We ran LDA on Pb2TiSnO6 [I4/m] (-0.5% biaxial strain in the (110) plane) and found that its energy relative to the unstrained cell is 0.804 meV/atom and its mean in-plane stress, positive in tension is -1.775 GPa.
We ran revPBE on Ga2NAs [P-4m2] (sheared by +3.38% between the [100] and [001] axes) and found that its energy relative to the unstrained cell is 3.788 meV/atom and its shear stress is 2.031 GPa.
We ran MACE-MPA-0 (machine-learned potential) on Sn3Ge6Si [R3m] (+0.5% biaxial strain in the (0001) plane) and found that its energy relative to the unstrained cell is 0.453 meV/atom and its mean in-plane stress, positive in tension is 0.543 GPa.
When HfZrSi2 [Pmc21] (+3.6% shear strain between [001] and [010]) is calculated with PET-OMAD-S (machine-learned potential), the energy relative to the unstrained cell is 6.533 meV/atom and the shear stress is 3.373 GPa.
When Sr2HfSnO6 [P4/m] (uniaxially strained by +1.6% along [100], zero transverse strain) is calculated with SevenNet-0 (machine-learned potential), the energy relative to the unstrained cell is 2.530 meV/atom and the uniaxial stress, positive in tension is 3.631 GPa.
When ordered AlP0.6As0.4 [R3m] (biaxially strained by +4.5% in the (0001) plane) is calculated with PET-MAD-S 1.6 (machine-learned potential), the energy relative to the unstrained cell is 42.86 meV/atom and the mean in-plane stress, positive in tension is 6.676 GPa.
We ran r2SCAN on wurtzite InAs [P63mc] (+1% biaxial strain in the (0001) plane) and found that its energy relative to the unstrained cell is 2.047 meV/atom and its mean in-plane stress, positive in tension is 1.212 GPa.
We ran PET-OMAD-S+D3(BJ) (machine-learned potential) on WMoS2Se2 [P-6m2] (-1% biaxial strain in the (0001) plane) and found that its energy relative to the unstrained cell is 3.050 meV/atom and its mean in-plane stress, positive in tension is -2.875 GPa.